First-principles data

| Crystal | Symmetry | System | Theory | Result |
|---|---|---|---|---|
| cubic Nb-Ni compound NbNi2 | Fd-3m, no. 227 | -1.6% biaxial strain in the (001) plane | DFT-PBEsol | volume 12.3 Å³/atom |
| orthorhombic Ag2GeSSe2 | Cmc21, no. 36 | - | hybrid DFT (HSE06) | theoretical band gap 1.18 eV |